Ga3In3PSb5 (space group Pmm2), -3.6% biaxial strain in the (001) plane / N12-SX / calculated band gap: 0.00 eV
Ag3Cs3As2 (space group R-3m) / r2SCAN meta-GGA / calculated band gap: 1.70 eV
Al2IrCoBe8 (space group P-4m2), at 3 GPa / sX-LDA (remark: doubtful: the run may have ended in a false, metastable or unconverged electronic or spin state) / calculated band gap: 0.00 eV
Ba2MgAgAl4 (space group C2/m), +1.6% uniaxial strain along [010] / r2SCAN meta-GGA / calculated band gap: 0.00 eV
CrSCl (space group P3m1), at 6 GPa / DFT-LDA / calculated band gap: 0.25 eV
Au5Pt (space group P-62m) / SOGGA / calculated band gap: 0.00 eV
Mg4Au3In (space group R-3m) / HSE06 hybrid DFT / calculated band gap: 0.00 eV
TaC2 (space group P6/mmm) / HSE06 hybrid DFT / calculated band gap: 0.00 eV
rhombohedral Bi2Se3 (space group R-3m), +3% uniaxial strain along [1-100] / DFT-LDA / calculated band gap: 0.19 eV; vs experimental value: unstrained Bi2Se3 (tetradymite, R-3m): band gap 0.27 eV (298 K)
Pd2Ta5 (space group I4/mmm), +1.2% uniaxial strain along [100] / MS1 / calculated band gap: 0.00 eV
Pt7Mo6 (space group R-3m) / AM05 / calculated band gap: 0.00 eV
NiLa4O8 (space group Cmmm) / r2SCAN meta-GGA (remark: doubtful: the cells may differ in a second way, such as a distortion that only some of them made, so their differences needn't come from the stated change) / calculated band gap: 0.95 eV
CH2ClI (space group Pna2_1), at 4 GPa / r²SCAN+D4 / calculated band gap: 3.18 eV
Ba3Te2O9 (space group R-3m) / SOGGA11-X / calculated band gap: 3.49 eV
zircon-type bismuth vanadium tetraoxide / HSE06 hybrid DFT / calculated band gap: 3.86 eV
Zn3CdSe2Te2 (space group R3m) / HSE06 hybrid DFT / calculated band gap: 0.00 eV